r2SCAN+rVV10 gives Au1 C6 K2 (#164) a ΔHf of -0.08 eV per atom.
DFT-r2SCAN predicts that CsPN2 (Cmce) has a ΔHf of -0.66 eV per atom.
r2SCAN+rVV10 gives Ba1 I4 Zn1 (#88) a ΔHf of -1.35 eV per atom.
r2SCAN+rVV10 predicts that Pb2SICl (Pnma) has a ΔHf of -0.90 eV per atom.
DFT-r2SCAN predicts that P1 Sc1 Zr1 (#62) has a ΔHf of -1.15 eV per atom.
DFT-r2SCAN predicts that Au3 Rb1 Te2 (#164) has a ΔHf of -0.41 eV per atom.
DFT-r2SCAN gives La1 Lu1 Ru2 Sc4 (#8) a ΔHf of -0.30 eV per atom.
DFT-HSE06 predicts that cubic BaThO₃ has a ΔHf of -3.35 eV per atom.
DFT-PBEsol predicts that Hg4 Mg5 Sb1 (#123) has a ΔHf of -0.27 eV per atom.
DFT-r2SCAN gives Ca2 Li1 N1 (#164) a ΔHf of -0.64 eV per atom.
DFT-PBEsol predicts that Hf1 P2 (#129) has a ΔHf of -1.01 eV per atom.
DFT-r2SCAN predicts that Ba1 O3 Sb1 (#225) has a ΔHf of -2.20 eV per atom.
r2SCAN+rVV10 predicts that Au1 C4 Rb1 (#191) has a ΔHf of -0.11 eV per atom.
DFT-r2SCAN predicts that C4 Li3 Sc1 (#71) has a ΔHf of 0.06 eV per atom.
DFT-r2SCAN gives polar orthorhombic ZrO₂ a ΔHf of -3.73 eV per atom. In experiments on ZrO2 (α, P21/c), the formation enthalpy is -1097.5 kJ/mol (298 K).
DFT-HSE06 predicts that K3Ag3As2 (R-3m) has a ΔHf of -0.41 eV per atom.